Simulation summary

PBEsol run on wurtzite-derived Mg₂SbN₃(110), film thickness 10.2 Å finished: ionization energy = 5.50 eV
vdW-DF3-opt1 run on Rb2ZrBr6, (111) film, about 12 Å thick (on the ordered crystal's own axes), with K for the outermost Rb finished: ionization energy = 6.55 eV
WC run on CaAl2Se4 in I422, (100) surface, 3.7 Å film finished: ionization energy = 5.93 eV
PBEsol run on CuMoO₄ (copper(II) molybdate) in No. 63, (110)-oriented surface, film thickness 4.8 Å finished: ionization energy = 7.24 eV